{"formula": "saddle point for H migration into the Si-terminated (110) surface of Mo₃Si", "case": "Γ_H = 10.3 nm⁻² (7 atoms per cell), only the most weakly bound adatom displaced, between the most stable site 0–2.15 Å deep and the most stable site 2.15–4.3 Å deep", "xc": "rev-vdW-DF2", "lower of the two H vibrational frequencies perpendicular to the path (host atoms fixed) [cm-1]": 1471, "frequency ν of the stiffer of the two H vibrations perpendicular to the diffusion path, host held fixed [cm-1]": 1890}
{"formula": "H at a subsurface interstitial site of Sc-terminated ScSi(010)", "case": "axes c < a < b, the most weakly bound atom of an adsorbed layer of 10.3 H atoms/nm² (6 per cell), with the others left on the surface, most stable site up to 2.15 Å deep", "xc": "rev-vdW-DF2", "H vibrational frequency (lowest of three modes, frozen lattice) [cm-1]": 610, "middle of the three vibrational frequencies of H (host atoms fixed) [cm-1]": 1074, "frozen-host frequency of the hardest of the three vibrational modes of the hydrogen atom [cm-1]": 1225}